Calculated properties

crystal, symmetry, system, functional, remark, formation energy [eV/atom]
ordered Mg₀.₇₅Zn₀.₂₅O, #166, -, LAK, doubtful: it includes the strain energy of another functional's geometry, -2.67
HfZr3O8, C222, -, r²SCAN, -, -3.72
Sn₄PbGeTe₆, #12, -, PET-OMAD-S (machine-learned potential), -, -0.27
PbZnSSe, P-6m2, -, rev-vdW-DF2, -, -0.40
RbGeBrI2, Cm, -, r²SCAN, doubtful: it includes the strain energy of another functional's geometry, -1.10
Ti3AlC, Pm-3m, -, AM05+SOC, doubtful: it includes the strain energy of another functional's geometry, -0.63
In₃Al₂BAs₆, #8, -, rSCAN, doubtful: it includes the strain energy of another functional's geometry, -0.26
Ca₂TiTaO₆, #123, -, r²SCAN, doubtful: it includes the strain energy of another functional's geometry, -3.27
ordered Mg₀.₆₂₅Zn₀.₃₇₅Se₀.₇₅Te₀.₂₅, #1, P1 order with 58% unlike pairs, PET-MAD-S 1.6+D3(BJ) (machine-learned potential), -, -1.13
ordered Sb₂S₁.₅Te₁.₅, #71, -, revPBE+D3(BJ), doubtful: it includes the strain energy of another functional's geometry, -0.02
ZrVCSi, #160, -, PBEsol, -, -0.54
Hf₂NS, #25, -, vdW-DF2, -, -1.41